Calculated properties

- lutetium iodide (LuI<sub>3</sub>) (space group R-3): DFT-PBE volume 49 Å³/atom
- BaGaGe (space group P63/mmc): DFT (r2SCAN) volume 28 Å³/atom
- lithium manganese telluride (LiMn<sub>3</sub>Te<sub>4</sub>) (space group R-3m): DFT (r2SCAN) volume 24 Å³/atom
- SrAg3In2 (space group P6/mmm): DFT (r2SCAN) volume 23 Å³/atom